Cs2PtI4 (I4/mmm, tetragonal); r2SCAN+SOC; valence spin splitting 0.00 meV; valence spin splitting coefficient α 0.00 eV Å; conduction spin splitting 0.00 meV; conduction spin splitting coefficient α 0.00 eV Å
SbAsS3 (Pnma, orthorhombic); r2SCAN+SOC; valence spin splitting 0.00 meV; valence spin splitting coefficient α 0.00 eV Å; conduction spin splitting 0.00 meV; conduction spin splitting coefficient α 0.00 eV Å